Calculated properties

compound, method, remark, result, experiment
Tl on ZnS(110), r2SCAN with HSE06 band edges, this method failed a lab check: a barrier's change between two contacts on one III–V crystal; this method failed a lab check: a barrier's change between two nitrides or other such compounds on Si or Ge, Schottky barrier Φn 1.74 eV; Schottky barrier Φp 1.62 eV, -
Nb5Se4(110) on NaCl(100), r2SCAN+rVV10 with HSE06 band edges, this method failed a lab check: a barrier's change between two metals on one substrate, Schottky barrier Φn 2.29 eV; Schottky barrier Φp 4.39 eV, -
"Al(100) on MgAl2O4(100), coincidence cell 2", r2SCAN+rVV10 with HSE06 band edges, this method failed a lab check: a barrier's change between two metals on one substrate, Schottky barrier Φn 2.44 eV; Schottky barrier Φp 4.83 eV, -
1L-GeS/ZrSiSe, r2SCAN+rVV10 with HSE06 band edges, "this method failed a lab check: a barrier's change between two contacts, against spectra", Schottky barrier Φn 1.57 eV; Schottky barrier Φp 0.826 eV, -
Ni(111) on NaBr(100), r2SCAN+rVV10 with HSE06 band edges, this method failed a lab check: a barrier's change between two metals on one substrate, Schottky barrier Φn 1.80 eV; Schottky barrier Φp 3.53 eV, -
Zr2InN(0001) on cubic BN(110), r2SCAN+rVV10 with HSE06 band edges, this method failed a lab check: a barrier's change between two metals on one substrate, Schottky barrier Φn 2.98 eV; Schottky barrier Φp 2.81 eV, -
"Al(111) on GaP(111)B, coincidence cell 2", r2SCAN+rVV10 with HSE06 band edges, this method failed a lab check: a barrier's change between two metals on one substrate, Schottky barrier Φn 1.52 eV; Schottky barrier Φp 0.697 eV, "Al on GaP: Schottky barrier for electrons 1.05 eV (300 K, n-type, chemically etched surface, photoresponse), Schottky barrier for holes 1.17 eV (Fermi level above valence maximum at interface, from Schottky barrier data)"
Ru(0001)/ZrO2(001) (tetragonal zirconia type), r2SCAN+rVV10 with HSE06 band edges, -, Schottky barrier Φn 1.64 eV, -
TbHg(100) on CdO(100), r2SCAN+rVV10 with HSE06 band edges, this method failed a lab check: a barrier's change between two metals on one substrate; 4f levels left out, Schottky barrier Φn -1.25 eV; Schottky barrier Φp 2.13 eV, -
"LaTe(100) on NaF(100), coincidence cell 2", r2SCAN+rVV10 with HSE06 band edges, this method failed a lab check: a barrier's change between two metals on one substrate, Schottky barrier Φn 1.46 eV; Schottky barrier Φp 7.37 eV, -
"P6422 TaSi2(10-10) on Fm-3m CaS(100), fit 2", r2SCAN+rVV10 with HSE06 band edges, this method failed a lab check: a barrier's change between two metals on one substrate, Schottky barrier Φn 0.979 eV; Schottky barrier Φp 2.42 eV, -